We ran band alignment (HSE06, as a correction to r²SCAN) on the (11-20) surface of La8GaAl7O24 [R-3] (against: InP) (remark: about 1.0 eV more on a face of like energy) and found that its barrier height for electron injection from InP (HSE06) is 2.30 eV.

When the (210) surface of HfO2 [Pca21] is calculated with band alignment (HSE06, as a correction to r²SCAN) (remark: about 0.8 eV less on a face of like energy), the barrier height for electron injection from InP (HSE06) is 2.56 eV.

We ran band alignment (HSE06, as a correction to r²SCAN+rVV10) on the (001) surface plane of Ba2SbH [P4/nmm] (against: InP) and found that its barrier height for electron injection from InP (HSE06) is 2.65 eV, its Ev(InP) − Ev at the HSE06 level is -2.88 eV and its lowest carrier injection barrier from InP calculated with the HSE06 hybrid functional is -2.88 eV.